{"formula": "amorphous In-Ga-Zn oxide (In:Ga:Zn = 1:3:6)", "case": "O vacancy holding one H (charge 0; as H on metal; the missing O was bonded to 1 Ga and 3 Zn; nearest metals Zn at 1.5 Å, Zn at 1.9 Å, Zn at 2.3 Å, Ga at 2.5 Å and In at 3.6 Å)", "xc": "LAK on r2SCAN geometries", "remark": "not checked against measurements; a learned potential made the glass; it may ionize in a larger cell; this form is never the stable one in HSE06", "In, Ga and H hyperfine-induced ESR width (SD of the full spectrum about its centre) [mT]": 17.1, "RMS field spread σ_B of the whole In, Ga and H EPR hyperfine pattern about its center of gravity (largest single-nucleus contribution excluded) [mT]": 4.7, "effective fraction of the ~150-atom cell over which the spin is delocalised (participation ratio)": 0.056}
{"formula": "Sc in place of one Si atom in the top plane of the Co/Si-terminated CoSi(100) surface", "xc": "rev-vdW-DF2", "z(Sc) − z(top atoms of clean surface) [angstrom]": 0.48, "shift of Sc from its lattice site [angstrom]": 0.49, "minimum Sc–Co interatomic distance [angstrom]": 2.55, "minimum Sc–Si interatomic distance [angstrom]": 2.77, "partial charge on Sc from Bader analysis [e]": 1.31, "maximal displacement magnitude among host atoms [angstrom]": 0.13}
{"formula": "Mo(110) (clean)", "case": "band of the antisymmetric deformation of CH3 bonded to C (the higher in wavenumber of 2 such; 2 modes per cell) at the reacting site after the step ZnEt2 → ZnEt* + Et*, in-plane cell area of 1.1 nm²", "xc": "GGA-PBEsol", "remark": "not checked against measurements; the product may have lower forms", "IR intensity per cell with the field normal to the surface [km/mol]": 0.9}
{"formula": "interstitial H near the interface of Si3N4 on GaN(1-100)", "case": "0.8 Å into the amorphous Si3N4 from interface 2, bonded to 1 N at charge +1, bonded to 1 Ga + 1 Si at charge -1, Fermi level at the VBM of GaN, against H2 molecules", "xc": "HSE06 hybrid DFT", "remark": "one site in one model; not checked against measurements", "defect formation energy in charge state +1 [eV]": -2.70, "defect formation energy in charge state 0 [eV]": 2.43, "defect formation energy in charge state -1 [eV]": 4.13}
{"formula": "boron nitride", "sg": "F-43m, cubic", "case": "substitutional B on the N site at a perfect screw dislocation, b = 1/2⟨110⟩, ξ ∥ ⟨110⟩, lowest-energy core among those found, 10.2 Å of line per defect", "xc": "dielectric-dependent r2SCAN hybrid on r2SCAN geometries", "remark": "the same calculation in r2SCAN missed its lab check in Si", "binding energy to the dislocation (positive = attractive) for a mid-gap Fermi level, charge state 0 at the core and -1 in the bulk [eV]": 2.90}
{"formula": "amorphous In-Ga-Zn-O (In:Ga:Zn = 10:1:1)", "case": "O atom (neighbours Ga at 2.00 Å (which has 5 O), In at 2.09 Å (5 O), In at 2.15 Å (5 O), In at 2.36 Å (6 O)), quenched, defect-free, sample ID 6, 1 eV broadening applied, energy calibrant: measured ZnO peak", "xc": "r2SCAN with half a core hole", "remark": "such values missed their lab check; a learned potential made the glass", "rising-edge energy at 0.25 Mb in the O K-edge absorption spectrum [eV]": 531.32, "O K-edge absorption centroid position in the 528–548 eV window [eV]": 538.69, "photon energy of the 1st of 2 absorption maxima at the oxygen K edge [eV]": 533.6, "O K-edge NEXAFS peak energy (2nd peak out of 2) [eV]": 539.7}
{"formula": "aqueous cleavage of the Al-O bond of [Al(OH)3-OSi(OH)3]⁻ (a cluster model of a silicate of Al) by H2O2 (keeping its O-O bond)", "case": "3 additional explicit water molecules, 1 M etchant, pathway in which the metal first binds the incoming group", "xc": "ωB97M-V/SMD//B3LYP-D4", "remark": "this method missed its lab check; the metal has fewer neighbors than in many solids, so may react far more easily than its film; the metal may hold too few waters; ωB97M-V's barriers on metals are below measured ones; forms with a further bridge, which can be much lower, were left out", "gas-phase electronic contribution to the activation free energy at 25 °C [kJ mol⁻¹]": 71.1, "ΔΔG‡_solv (continuum model, 25 °C) [kJ mol⁻¹]": 3.2, "zero-point component ΔE_ZPE of the Gibbs activation energy at 25 °C [kJ mol⁻¹]": -8.0, "thermal enthalpy correction to ΔG‡ (excluding ZPE) at 25 °C [kJ mol⁻¹]": -5.4, "entropic component of the activation free energy (−TΔS, 25 °C) [kJ mol⁻¹]": 11.6}
{"formula": "noncentrosymmetric orthorhombic Pca2₁ polymorph of ZrO2", "case": "(101) film, equibiaxial strain 0%, lowest known unconstrained path from this search for polarization switching in 32 f.u.", "xc": "r2SCAN meta-GGA", "remark": "not checked against measurements; its saddle is one of uniform reversal", "ferroelectric switching barrier [meV per formula unit]": 42.0}
{"formula": "hydroxylated wurtzite ZnO(0001) surface with 5.6 OH per nm² in bridge sites", "case": "C atom (in C3H7O; bonded to 3 H and C; one of 2 alike) of reacted iPrOH (split into C3H7O (on Zn) and H (on O)), adsorbate coverage of 0.92 per nm²", "xc": "HSE06 ΔSCF on r2SCAN+rVV10 geometries", "remark": "the slab has an unscreened polarization field; the slab's own field lowers the top's lines by roughly 0.2 eV against the substrate's; other products may be lower", "E_B(C 1s) (adsorbate-free surface E_vac = 0, calibrated to one experimental line) [eV]": 288.19}
{"formula": "single titanium adatom at an A-type step, with its square microfacet, on Zr(0001)", "xc": "transition-state theory on RPBE with PBEsol's prefactor", "remark": "the same calculation in r2SCAN+rVV10 missed its lab check on barriers; functionals disagree on its spin; the slab's magnetism may be an artefact", "jump rate per path over the step edge to the lower terrace at 25 °C [s⁻¹]": 470, "jump rate per path over the step edge to the lower terrace at 100 °C [s⁻¹]": 34000, "jump rate per path over the step edge to the lower terrace at 250 °C [s⁻¹]": 4.5e+06, "jump rate per path over the step edge to the lower terrace at 400 °C [s⁻¹]": 6.7e+07}
{"formula": "Si(100)-(2×1), with one Br on each dimer atom", "case": "etch step (*Si)SiBr3 + HF(g) → *SiH + SiBr3F(g) (HF breaking the last Si-Si back bond; once the site has reacted with 2 Br2), 1.18 nm² cell", "xc": "r2SCAN+rVV10", "remark": "includes the strain of a crowded layer; its k-points omit Γ, so the gap may be too wide", "vacuum-aligned HOMO level of the starting slab [eV]": -6.15, "E_LUMO (slab, before reaction, vs. vacuum) [eV]": -4.56}
{"formula": "gas-phase dissociation Hf(OMe)4(PMe3)⁺ → Hf(OMe)4 + PMe3⁺", "xc": "ωB97M-V//ωB97X-D3(BJ)", "remark": "not checked against measurements", "ΔE_diss(0 K) [eV]": 0.89}
{"formula": "reaction Ru(EtCp)(dmpd)* + O* → Ru(EtCp)* + CH3C(CH2)CHC(CH2)(CH3)O* on Ru(10-15)", "case": "dmpd: 2,4-dimethylpentadienyl", "xc": "harmonic transition-state theory on rev-vdW-DF2", "remark": "this method missed its lab check on barriers; an adsorbate's ring lies on the surface, and has nearly left its metal; the saddle is only one stage's, and another may be higher; a lower path, on which other bonds change too, may exist; the barrier may be far too high, as the path may not begin at the reactant's lowest pose; DFT didn't follow the whole path", "log10 of the reverse reaction rate per site in s⁻¹ at unit coverages and 300 °C": -21.6}
{"formula": "loss of one H atom from adsorbed CHCHCHCHCHC to the Al/Ru-terminated RuAl(110) surface, leaving CHCCHCHCHC* and H*", "xc": "RPBE//rev-vdW-DF2", "remark": "not checked against measurements", "reaction energy at infinite separation of the adsorbed species [eV]": -0.63}
{"formula": "gas-phase ligand-exchange reaction Co(CH2CHCH2)(CO)3 + SiH2I2 → CoI(CO)3 + SiH2ICH2CHCH2", "xc": "PW6B95-D3(BJ)//ωB97X-D3(BJ)", "remark": "not checked against measurements", "298 K reaction enthalpy [kJ mol⁻¹]": -31.4}
{"formula": "β-silicon nitride", "case": "Bi_Si, charge -2, spin 1/2, about Cs symmetry, nucleus: Si with 4 N at 1.67 to 1.77 Å, 2.92 Å from the atom with the most spin, mean of 2 alike", "xc": "HSE06 hybrid DFT", "atomic spin population (Voronoi partitioning) [electrons]": 0.022, "spin-up minus spin-down s occupation in the atom's PAW sphere [electrons]": 0.001, "integrated p spin density inside the atomic PAW sphere [electrons]": 0.001, "integrated d spin density inside the atomic PAW sphere [electrons]": 0.004}
{"formula": "Ga2O3 (amorphous)", "case": "O atom (neighbours Ga at 1.84 Å (which has 4 O), Ga at 1.87 Å (4 O), Ga at 1.94 Å (4 O)), quenched, defect-free, sample ID 7, 1 eV broadening applied, energy calibrant: measured ZnO peak", "xc": "r2SCAN with a full core hole", "remark": "such values missed their lab check; a learned potential made the glass", "rising-edge energy at 0.25 Mb in the O K-edge absorption spectrum [eV]": 533.26, "O K-edge absorption centroid position in the 528–548 eV window [eV]": 538.89, "photon energy of the 1st of 2 absorption maxima at the oxygen K edge [eV]": 534.7, "O K-edge NEXAFS peak energy (2nd peak out of 2) [eV]": 543.5}
{"formula": "formation of cyclo[C(CH2)CHCHCHCH]* and O* from cyclo[C(CH2O)CHCHCHCH]* on the Rh(100) facet", "xc": "r2SCAN+rVV10//rev-vdW-DF2", "remark": "not checked against measurements", "reaction energy at infinite separation of the adsorbed species [eV]": -0.39}
{"formula": "Si-O bond-breaking step in wet etching of SiO2 (modeled by the Si(OH)3-OSi(OSiH3)3 cluster) by liquid water", "case": "competing associative path, not the lowest found, 3 extra explicit waters, pure water", "xc": "LC-ωPBE-D3(BJ)/SMD//B3LYP-D4", "remark": "this method missed its lab check", "Gibbs energy of activation at 25 °C taken as the largest increase from the reactants or any preceding minimum [kJ mol⁻¹]": 76.1}
{"formula": "a single Co adatom at a close-packed step of Ir(100)", "xc": "r2SCAN+rVV10", "distance to the nearest Ir atom at the step's foot [angstrom]": 2.47, "q_Bader at the step foot [e]": 0.54, "magnitude of the Hirshfeld-partitioned spin moment at the step foot [μB]": 2.25}
{"formula": "breaking of the Al-P bond in a cluster model of AlP, AlCl2(H2O)-PH2, on reaction with HF in the aqueous phase", "case": "3 additional explicit water molecules, 1 M etchant, pathway in which the metal first binds the incoming group", "xc": "DLPNO-CCSD(T)/CBS//B3LYP-D4 plus ωB97M-V/SMD solvation", "remark": "this method missed its lab check; the change with temperature is unreliable; the metal has fewer neighbors than in many solids, so may react far more easily than its film; the metal may hold too few waters; ωB97M-V's barriers on metals are below measured ones", "log10 of the Eyring rate constant per bond (s⁻¹) at 80 °C and 1 M etchant": 4.4}
{"formula": "heavily S-doped In2O3 (Ia-3) with 2.08% substitution on the O sublattice (9.5×10²⁰ cm⁻³)", "case": "periodically repeated neutral dopants, lattice constants fixed at the undoped r2SCAN values, no SOC", "xc": "LAK on r2SCAN geometries", "remark": "not checked against measurements", "rms electron–impurity matrix element times supercell volume at momentum transfer 0.62 Å⁻¹, 1.21 eV from the band edge [eV Å³]": 34}
{"formula": "a Si dangling bond (backed by three O) near the interface of SiO2 on Si0.75Ge0.25(110) strained to Si", "case": "4.3 Å into the amorphous SiO2 from interface 2, total charge 0, reaction: Si• + H2S → Si-SH + H", "xc": "r2SCAN meta-GGA", "remark": "one path at one site in one model; the bonds that change differ from those named; an end point may not be fully relaxed; may include a change elsewhere in the stack; only one step of a longer route, starting from an intermediate; not checked against measurements", "reverse activation energy [eV]": 0.32}
{"formula": "α-cristobalite SiO2(101) surface with 4.9 NH2 groups per nm²", "case": "etch step (*O)SiF3 + H2O(g) → *OH + SiF3(OH)(g) (H2O breaking the last Si-O back bond; once the site has reacted with 2 HF), simulation cell of 1.63 nm²", "xc": "transition-state theory on HSE06-D3(BJ)//r2SCAN+rVV10", "remark": "r2SCAN+rVV10 missed its lab check on barriers; the surface is metastable, as it has a lower form", "log10(r/s⁻¹) for barrier crossing per vacant site from the gas at 1 Torr and 25 °C": -11.2, "log10(r/s⁻¹) for barrier crossing per vacant site from the gas at 1 Torr and 250 °C": -5.9, "log10(r/s⁻¹) for barrier crossing per vacant site from the gas at 1 Torr and 600 °C": -3.0, "common logarithm of the rate coefficient in s⁻¹ for crossing the barrier from the adsorbed state at 25 °C": -6.5, "common logarithm of the rate coefficient in s⁻¹ for crossing the barrier from the adsorbed state at 250 °C": 1.8, "common logarithm of the rate coefficient in s⁻¹ for crossing the barrier from the adsorbed state at 600 °C": 6.3}